First-principles data

formula; symmetry; case; theory; D(E) averaged from about 0.4 eV below to about 0.4 eV above E_F [states/eV per atom]
tetragonal MoGeSi; I4mm; tungsten-on-molybdenum substitution (W_Mo), 11.1% W; AM05; 0.196
tetragonal ordered Cs0.25K0.5Na0.25; P4/mmm; -; SCAN; 0.815
insizwaite (PtBi2); -; silver-on-platinum substitution (Ag_Pt), 25% Ag; r2SCAN+SOC; 0.406
trigonal TiTaNbC3; P3m1; phosphorus-on-carbon substitution (P_C) (next to 3 Ta and 3 Ti), 8.33% P; DFT-PBE; 0.336